Calculations on off-center Ar on Cu's site in CuAl2 in I4/mcm with r2SCAN meta-GGA (remark: not checked against measurements; a host atom left its site as it relaxed) yield a defect formation energy relative to the lowest-energy Ar site at the Cu-rich limit where a native defect becomes spontaneous of 2.73 eV, a defect formation energy relative to the lowest-energy Ar site at the Al-rich limit where a native defect becomes spontaneous of 1.40 eV and a ΔE_f relative to the most stable Ar site (midpoint chemical potentials) of 2.07 eV.